LAK on r2SCAN geometries predicts that an O atom (bonded to 1 In, 1 Ga and 1 Zn; 3.62 Å from the defect) at an O vacancy holding two H (charge 0; as two H on metals; the missing O was bonded to 2 In and 2 Zn; nearest metals Zn at 2.1 Å, In at 2.2 Å, Zn at 2.6 Å, In at 3.2 Å and Ga at 3.4 Å) in amorphous InGaZnO4 with a low mass density of 5.24 g cm⁻³ (remark: such values missed their lab check; a learned potential made the glass; includes a lasting rearrangement of the glass) has an oxygen-17 quadrupolar coupling C_Q of 5.36 MHz.